Simulation summary

Rh4Co in R-3m, (10-11) surface, 4.6 Å film / DFT-r2SCAN (remark: doubtful) / surface energy σ 2.4 J m-2
orthorhombic In2VO5(0 1 0) in Cmcm, 10.7 Å thin film / DFT-PBEsol (remark: doubtful) / surface energy σ 0.8 J m-2
monoclinic Pb2HgS3(1 0 0) in C2/m, 12.0 Å thin film / DFT-HSE06 / surface energy σ 0.2 J m-2
monoclinic Ru3Co2Ni2(0 1 0) in Cm, 3.9 Å thin film / BEEF-vdW (remark: doubtful: it includes the strain energy of another functional's geometry) / surface energy σ 2.5 J m-2
tetragonal SrIr2Si2(1 0 0) in I4/mmm, 16.4 Å thin film / PET-OMat-S (machine-learned potential) / surface energy σ 1.5 J m-2
orthorhombic HfTa5W6(0 0 1) in Immm, 13.7 Å thin film / DFT-PBEsol / surface energy σ 3.1 J m-2
rhombohedral Pb3Sn2S2Se3(11-20) in R3m, 8.4 Å thin film / DFT (LDA) (remark: doubtful: it includes the strain energy of another functional's geometry) / surface energy σ 0.4 J m-2
monoclinic ordered Rb0.5K0.5BiO2(1 0 0) in C2, 6.5 Å thin film / DFT-PBEsol / surface energy σ 0.4 J m-2
rhombohedral ordered MgS0.5Te0.5(11-20) in R3m, 6.4 Å thin film / PBEsol+SOC (remark: doubtful: it includes the strain energy of another functional's geometry) / surface energy σ 0.4 J m-2
monoclinic TiTaO4(0 0 1) in P2/c, 7.5 Å thin film / MACE-MPA-0 (machine-learned potential) / surface energy σ 0.8 J m-2
rhombohedral In2CoNiSb2(11-20) in R3m, 6.5 Å thin film / vdW-DF-C09 (remark: doubtful: it includes the strain energy of another functional's geometry) / surface energy σ 1.1 J m-2
hexagonal LaNiSb(11-20) in P63/mmc, 4.4 Å thin film / MACE-MPA-0 (machine-learned potential) / surface energy σ 0.9 J m-2
rhombohedral silver gallium telluride (AgGaTe2) in R3m, (11-20) surface, 6.7 Å thin film / DFT-r2SCAN / surface energy σ 0.2 J m-2
orthorhombic Cu2HgSnS4(1 1 0) in Pmn21, 10.1 Å thin film / N12 (remark: doubtful: it includes the strain energy of another functional's geometry) / surface energy σ 0.1 J m-2
tetragonal ordered Mg0.4Cd0.6Se0.4Te0.6(1 0 0) in I-4m2, 8.9 Å thin film / WC (remark: doubtful: it includes the strain energy of another functional's geometry) / surface energy σ 0.3 J m-2
monoclinic MgSn2(1 0 0) in C2/m, 9.5 Å thin film / BLYP (remark: doubtful: it includes the strain energy of another functional's geometry) / surface energy σ 0.2 J m-2
tetragonal KAgC2(1 1 0) in P4/mmm, 12.0 Å thin film / DFT-HSE06 / surface energy σ 0.1 J m-2
tetragonal V2In(1 1 0) in I4/mmm, 4.5 Å thin film / DFT-r2SCAN / surface energy σ 1.7 J m-2
NiGe2 in Fm-3m, (111) surface, 13.1 Å film / DFT-PBEsol / surface energy σ 0.9 J m-2
tetragonal AgSn(1 0 0) in I4/m, 10.6 Å thin film / HSE12s (remark: doubtful: it includes the strain energy of another functional's geometry) / surface energy σ 0.5 J m-2
Zr2TaMoC4 in R3m, (11-20) surface, 4.8 Å film / DFT-PBEsol / surface energy σ 3.3 J m-2
tetragonal MgZn2WN4(1 0 0) in I-42m, 11.7 Å thin film / DFT-HSE06 / surface energy σ 2.3 J m-2
orthorhombic NbNi2(1 1 0) in Cmcm, 7.7 Å thin film / HSEsol (remark: doubtful: it includes the strain energy of another functional's geometry) / surface energy σ 2.5 J m-2
rhombohedral Ti2Pt3Cu3(10-10) in R32, 8.1 Å thin film / PET-OMat-S (machine-learned potential) / surface energy σ 1.7 J m-2